First-principles data

Within DFT-PBEsol, rock-salt lanthanum monoselenide is found to have a density of 6.64 g/cm³, an energy above competing phases of -135 meV/atom and a states at Fermi level of 0.64 per eV per atom.

Within DFT-r2SCAN, HgCd2Te2Se in Cmc21 is found to have an electronic permittivity by r2SCAN of 8.49.

Nb$_4$Au in R-3m, No. 166 was studied in DFT-r2SCAN, where its density equals 10.54 g/cm³, its energy above competing phases equals 165 meV/atom, its cohesive energy equals 5.78 eV/atom and its states at Fermi level equals 1.03 per eV per atom.

Within r²SCAN+U, RbNiAsO$_4$ in R-3, No. 148 is found to have a bulk modulus of 63 GPa.

Hf$_2$MnAl$_3$ in R-3m, No. 166 was studied in DFT-r2SCAN, where its largest atomic moment equals 3.25 μB, its magnetisation equals 0.00 T, its size of the spin polarisation at Fermi level equals 0.00 % and its lead of parallel spins over the best other order equals -8 meV per magnetic atom.

Within DFT-r2SCAN, Hf$_5$Si$_4$C in P4$_1$2$_1$2, No. 92 (NM calculation) is found to have a volume of 17.1 Å³/atom.

Mg2ZnO3 in Cmcm was studied in DFT-HSE06, where its formation energy equals -2.33 eV/atom.

IrS$_4$ in P2$_1$/c, No. 14 was studied in r²SCAN+rVV10, where its formation energy equals -0.28 eV/atom.